Simulation summary

MgHg2Zn3Te6 (Pmm2) by HSE06 => longest distance from Te to its first shell of neighbours 2.824 Å
Mg3Y3PtCu2 (P-62m) by WC => density of states within about 0.2 eV of the Fermi level 1.013 states/eV per atom
Ti2ZrRuN4 (P-6m2, hexagonal), pressure: 6 GPa by PBEsol => density of states within about 0.2 eV of the Fermi level 0.637 states/eV per atom
CdZn5Se2Te4 (P3m1, trigonal) by PBEsol => volume 26.9 Å³ per atom